DFT results

| Crystal | Space group | System | Method | Remark | Result |
|---|---|---|---|---|---|
| kotulskite (palladium monotelluride) | - | P dopant on a Pd site, 1 in 16 | HSE06 | - | energy of substitution 2.2 eV |
| La4Mg3 | Cmmm | neutral Mg vacancy (site 2 of 2), 28-atom cell, Mg-rich | PBEsol | - | E_f 1.0 eV |
| LaAg2Al2 | P4/nmm | neutral Ag vacancy (5-fold site), 40-atom cell | vdW-DF | - | average DOS within approximately ±0.4 eV of the Fermi level 0.613 states/eV per atom |
| AlCuPt2 (1 0 0) surface | I4/mmm | 6.0 Å film | LDA | doubtful: it includes the strain energy of another functional's geometry | surface formation energy 2.3 J m⁻² |
| In2Ag7Au3 | P3m1 | neutral In vacancy (next to 6 Ag and 6 In), 48-atom cell | HSE12s | - | average DOS within approximately ±0.4 eV of the Fermi level 0.257 states/eV per atom |
| Al3Co3Ru3ZrHf2 | Imm2 | - | HSE06 | - | average volume per atom 14 Å³/atom |
| ScAuSn | - | (10-10) film, about 8 Å thick (on the ordered crystal's own axes) | HSE06 | - | E_vac − E_F 4.5 eV |
| AlPd2Nb | P4/mmm | neutral antisite Nb on the Al sublattice, 32-atom cell | r2SCAN | - | avg. 1NN radial relaxation around the defect (+ outward, − inward) 0.038 Å; displacement d_max of the most displaced host atom 0.073 Å |
| Cu2Ca4S3O3 | C2 | - | HSE06 | - | calculated electronic band gap 0.8 eV |
| Rh6ScAs4 | P-6m2 | neutral As vacancy (6-fold site), 33-atom cell | PBEsol | doubtful: the average over energy may be far from the value at the Fermi level itself, and can even change the other way | average DOS within approximately ±0.4 eV of the Fermi level 0.504 states/eV per atom |
| Mo4S2Se5Te | Pm | neutral antisite Te on the Mo sublattice (next to 2 S, 3 Se and 1 Te), 24-atom cell, from the pure elements | r2SCAN+D3(BJ) | - | E_f 5.5 eV |
| Nb4Ta3N7 | Amm2 | Hf dopant on a Nb site (site 4 of 4), 25% Hf | HSE06 | - | average DOS within approximately ±0.4 eV of the Fermi level 0.169 states/eV per atom |